Computed values

compound, symmetry, system, theory, remark, top zone-centre optical mode [cm-1]
Pd2 V1, Immm, "uniaxial ε_[001] = -2.4%, ε⊥ = 0", hybrid DFT (HSE06), without LO-TO splitting, 242
Pd6 Sb1 Ta1, P4/mmm, -, PET-OMAD-S (machine-learned potential), without LO-TO splitting, 198
CsH2N, Cm, "+2% biaxial strain in the (100) plane, other dimensions held", vdW-DF2, without LO-TO splitting, 3287
Al1 Br1 H1, C2/m, in the InHBr lattice, DFT (r2SCAN), doubtful: it relaxed to a cell whose proportions differ from the given one's by over 8%; without LO-TO splitting, 4388